Task: estimate the HSE result for Ti2PtRe (P4/mmm).
Answer: calculated band gap 0.00 eV

Task: estimate the HSE result for monoclinic Rb₂YSbTe₄ (P2/m).
Answer: calculated band gap 1.72 eV

Q: What does AM05 give for V2MnIr2Ru (I4mm)?
A: The calculated band gap is 0.00 eV.

Q: What does QSGW give for trigonal KScSe₂ (P3̄m1)?
A: The calculated band gap is 3.33 eV.

Task: estimate the HSEsol result for Sn3GeSi6 (R3m) (+1.12% shear strain between [0001] and [11-20]).
Answer: calculated band gap 0.35 eV

Task: estimate the GGA-PBEsol result for trigonal RbPtO₆I (P312) (under biaxial strain of +1.6% in the (112̄0) plane).
Answer: calculated band gap 1.93 eV

Q: What does HSE give for α-RbN₃?
A: The calculated band gap is 5.50 eV.

Task: estimate the rSCAN result for tetragonal BaSrCa₂Sb₂O (I4mm).
Answer: calculated band gap 0.95 eV